Calculated properties

Formula, Space group, Case, Functional, Remark, "Change in the relaxed work of separation per F atom (its segregation energy from the crystal to the new surface, negative if it embrittles) [eV]", Relative change in the relaxed work of separation (from the pure crystal's) [%], Relaxed work of separation (both faces together) [J/m²]
elemental silicon, Fd-3m, "cleavage along a (111) plane decorated with F interstitials, 1.95 F per nm² or 1 per 4 primitive cells of the plane, neutral cell, cut between atomic planes 2.36 Å apart", r2SCAN+rVV10 on r2SCAN geometries, "not checked against measurements; may depend on the slab's thickness; less certain, as the guest may lift the face's reconstruction", -3.03, -28.7, 2.35